Calculated properties

Within DFT (PBEsol), In (I4/mmm) is found to have an E_form of 0.00 eV atom⁻¹. Within DFT (r2SCAN), BiAl(BO3)2 (C2) is found to have an E_form of -2.46 eV atom⁻¹. Within r²SCAN+rVV10, rutile-type VF2 is found to have an E_form of -3.08 eV atom⁻¹. Cr2B (Fddd, orthorhombic) was studied in DFT (r2SCAN), where its E_form equals -0.22 eV atom⁻¹. Within DFT (r2SCAN), Hf5N2 (R-3m, rhombohedral) is found to have an E_form of -1.14 eV atom⁻¹. Within DFT (PBEsol), Ti5Te4 (I4/m, tetragonal) is found to have an E_form of -0.74 eV atom⁻¹. Within hybrid DFT (HSE06), red ZnP2 is found to have an E_form of -0.33 eV atom⁻¹. When it is measured, the formation enthalpy is -101.7 kJ/mol (tetragonal, 298 K). Hf2N2S (Immm) was studied in r²SCAN+rVV10, where its E_form equals -1.99 eV atom⁻¹. Dy2Rh12As7 (P-3, trigonal) was studied in DFT (r2SCAN), where its E_form equals -0.77 eV atom⁻¹. Within r²SCANh, HfSnO4 (P2/c) is found to have an E_form of -2.82 eV atom⁻¹. Ti6PdIn (Pm-3, cubic) was studied in DFT (r2SCAN), where its E_form equals -0.25 eV atom⁻¹. Within r²SCAN+rVV10, Pb7TeBr12 (R-3) is found to have an E_form of -0.94 eV atom⁻¹. NiTaO4 (I41md, tetragonal) was studied in r²SCAN+U, where its E_form equals -2.21 eV atom⁻¹. TaMoTe4 (Pmn21, orthorhombic) was studied in optB86b-vdW, where its E_form equals -0.30 eV atom⁻¹. Within DFT (r2SCAN), Hf6PtAl2 (P-62m, hexagonal) is found to have an E_form of -0.53 eV atom⁻¹. Within hybrid DFT (HSE06), Ba8Bi4H2O (I4/mmm) is found to have an E_form of -1.26 eV atom⁻¹. Within r²SCAN+U, Sr4MnTiO8 (Cmmm, orthorhombic) is found to have an E_form of -3.07 eV atom⁻¹. Li2CoO2 (P-3m1, trigonal) was studied in r²SCAN+U, where its E_form equals -1.72 eV atom⁻¹. Within DFT (r2SCAN), Ta5Al3C (P63/mcm, hexagonal) is found to have an E_form of -0.41 eV atom⁻¹. NdRh2Pd4InB (P4mm, tetragonal) was studied in DFT (r2SCAN), where its E_form equals -0.65 eV atom⁻¹. Within DFT (r2SCAN), RbCuZrTe3 (Cmcm, orthorhombic) is found to have an E_form of -0.96 eV atom⁻¹. CdAl4As4Se (R3m, rhombohedral) was studied in HSE06+D3, where its E_form equals -0.56 eV atom⁻¹. Within DFT (r2SCAN), ZnMn2S4 (Fd-3m) is found to have an E_form of -0.90 eV atom⁻¹. Within r²SCAN+U, Na4Fe(As3O9)2·4H2O (P-1, triclinic) is found to have an E_form of -1.47 eV atom⁻¹.